DFT results

Calculations on the Ga-Zn pair (Ga_Sn–Zn_Sn) in rutile stannic oxide (charge -2, spin 1/2, about Cs symmetry, nucleus: Sn with 6 O at 1.99 to 2.14 Å, 2.14 Å from the atom with the most spin) with HSE06 (remark: the isotropic part lacks core polarization) yield an isotropic ¹¹⁹Sn hyperfine coupling a of 167 MHz and an axial ¹¹⁹Sn hyperfine coupling b (A∥ = a + 2b) of 7.94 MHz.